Crystal; Symmetry; System; Functional; Remark; Result
β-Si3N4; P63/m; Ta-for-Si substitution, net spin 1 μB at charge 0 and 0 μB at charge -1; DD-r2SCAN + one-dimensional multiphonon theory with HSE06 coupling; "the spin is unsure; a lower electronic state was found; depends on where the coupling is taken; such values missed their lab check badly, and real capture can be far faster"; direct multiphonon capture cross-section at 300 K (electron capture at charge 0) 2.1e-16 cm²
monoclinic HfO2; -; Ir-for-Hf substitution, net spin 1 μB at charge 0 and 0 μB at charge -1; r2SCAN + one-dimensional multiphonon theory with HSE06 coupling; "other routes probably dominate; such values missed their lab check badly, and real capture can be far faster"; direct multiphonon capture cross-section at 300 K (electron capture at charge 0) 3.3e-23 cm²
wurtzite GaN; P63mc; Ga on N's site, net spin 0 μB at charge +4 and 1 μB at charge +3; HSE06 + one-dimensional multiphonon theory; "one charge is never the lowest (negative U); from an extrapolated curve; other routes probably dominate; such values missed their lab check badly, and real capture can be far faster"; "direct multiphonon capture cross-section at 300 K (electron capture at charge +4) 5.8e-21 cm²; direct multiphonon capture cross-section at 150 K (electron capture at charge +4) 6.7e-22 cm²; direct multiphonon capture cross-section at 450 K (electron capture at charge +4) 5.3e-20 cm²; direct multiphonon capture coefficient at 300 K (electron capture at charge +4) 1.5e-13 cm³/s; activation energy of the capture cross-section near 300 K (electron capture at charge +4) 0.12 eV"
4H-SiC; P63mc; Co-for-Si substitution, on the hexagonal site of Si, net spin 3 μB at charge 0 and 4 μB at charge -1, in a metastable form at charge 0; HISS + one-dimensional multiphonon theory with HSE06 coupling; "the spin is unsure; from an extrapolated curve; other routes probably dominate; such values missed their lab check badly, and real capture can be far faster"; direct multiphonon capture cross-section at 300 K (hole capture at charge -1) 8.2e-16 cm²
alpha-Al2O3; -; native O interstitial, net spin 0 μB at charge 0 and 1 μB at charge -1; r2SCAN + one-dimensional multiphonon theory with HSE06 coupling; "one charge is never the lowest (negative U); other routes probably dominate; such values missed their lab check badly, and real capture can be far faster"; direct multiphonon capture cross-section at 300 K (hole capture at charge -1) 2.1e-17 cm²
ZnGaInO4; P2/m; Li-for-Zn substitution next to an O vacancy defect, with its cations ordered, on the O site with 3 In + 1 Zn neighbours at a mean 2.12 Å, net spin 0 μB at charge +1 and 1 μB at charge 0, in a metastable form at charge +1; r2SCAN + one-dimensional multiphonon theory with HSE06 coupling; "one charge is never the lowest (negative U); one charge would lose its carrier to a band; from an extrapolated curve; other routes probably dominate; near or past the s-wave limit, so it only shows fast capture; such values missed their lab check badly, and real capture can be far faster"; direct multiphonon capture cross-section at 300 K (electron capture at charge +1) 7.4e-16 cm²
diamond cubic Si; -; substitutional N, net spin 1 μB at charge 0 and 0 μB at charge -1; DD-r2SCAN + one-dimensional multiphonon theory with HSE06 coupling; such values missed their lab check badly, and real capture can be far faster; direct multiphonon capture cross-section at 300 K (electron capture at charge 0) 4.9e-14 cm²
wurtzite ZnO; -; N-for-O substitution, net spin 2 μB at charge +3 and 1 μB at charge +2; HISS + one-dimensional multiphonon theory with HSE06 coupling; "one charge is never the lowest (negative U); from an extrapolated curve; other routes probably dominate; such values missed their lab check badly, and real capture can be far faster"; direct multiphonon capture cross-section at 300 K (electron capture at charge +3) 1.6e-15 cm²
quartz (SiO2); P3221; C-for-O substitution next to the H interstitial, net spin 1 μB at charge 0 and 0 μB at charge -1; r2SCAN + one-dimensional multiphonon theory with HSE06 coupling; "depends on where the coupling is taken; such values missed their lab check badly, and real capture can be far faster"; direct multiphonon capture cross-section at 300 K (electron capture at charge 0) 4.1e-18 cm²
zincblende SiGe; F-43m; Si vacancy defect, an ordered alloy, net spin 3 μB at charge -1 and 2 μB at charge -2; DD-r2SCAN + one-dimensional multiphonon theory with HSE06 coupling; "the spin is unsure; the carrier changes its orbital on the way; from an extrapolated curve; other routes probably dominate; such values missed their lab check badly, and real capture can be far faster"; direct multiphonon capture cross-section at 300 K (hole capture at charge -2) 2.6e-22 cm²
monoclinic Ga2O3; -; Mn-for-Ga substitution, on the Ga site with 6 O neighbours at a mean 2.00 Å, net spin 4 μB at charge 0 and 5 μB at charge -1; HISS + one-dimensional multiphonon theory with HSE06 coupling; "depends on where the coupling is taken; such values missed their lab check badly, and real capture can be far faster"; direct multiphonon capture cross-section at 300 K (electron capture at charge 0) 9e-16 cm²